{"formula": "reaction Rh(EtCp)(cod)* + O* → Rh(cod)* + cyclo[C(CH2CH3)(O)CHCHCHCH]* on Rh(111)", "case": "cod: 1,5-cyclooctadiene", "xc": "optB88-vdW//rev-vdW-DF2", "remark": "the same calculation in rev-vdW-DF2 missed its lab check; the path may rise further; only an estimate, as no saddle converged", "activation barrier from the separately adsorbed reactants [eV]": 0.73}
{"formula": "surface step CH2C(CH)CH2* + O* → CH2C(C)CH2* + OH* on the (10-11) face of ruthenium", "xc": "optB88-vdW//rev-vdW-DF2", "remark": "the same calculation in rev-vdW-DF2 missed its lab check", "activation barrier from the separately adsorbed reactants [eV]": 1.21}
{"formula": "the reaction CH3C(CH2)CH2* + O* → CH3C(CH)CH2* + OH* on Mo(110)", "xc": "optB88-vdW//rev-vdW-DF2", "remark": "the same calculation in rev-vdW-DF2 missed its lab check", "activation barrier from the separately adsorbed reactants [eV]": 1.43}
{"formula": "elementary step Al(CH3CH(CH2)CH3)3* + NiCl2* → Al(CH3CH(CH2)CH3)3Cl* + NiCl* on NiAl(110) with mixed Al/Ni termination", "xc": "r2SCAN+rVV10//rev-vdW-DF2", "remark": "the same calculation in rev-vdW-DF2 missed its lab check; DFT didn't follow the whole path", "activation barrier from the separately adsorbed reactants [eV]": 0.75}
{"formula": "surface step CH3NC(CH3)NCH* + O* → CH3NC(CH3)NC* + OH* on the (111) face of nickel", "xc": "RPBE//rev-vdW-DF2", "activation barrier from the separately adsorbed reactants [eV]": 1.39}
{"formula": "reaction of adsorbed NH with adsorbed O to give adsorbed OH and adsorbed N on the Si-terminated (112) surface of tetragonal MoSi2", "xc": "optB88-vdW//rev-vdW-DF2", "remark": "the same calculation in rev-vdW-DF2 missed its lab check", "activation barrier from the separately adsorbed reactants [eV]": 0.74}
{"formula": "surface step Ir(CH2CHCH2)3* + H* → Ir(CH2CHCH2)2* + CH3CHCH2* on the (111) face of iridium", "xc": "RPBE//rev-vdW-DF2", "remark": "only an estimate, as no saddle converged", "activation barrier from the separately adsorbed reactants [eV]": 0.87}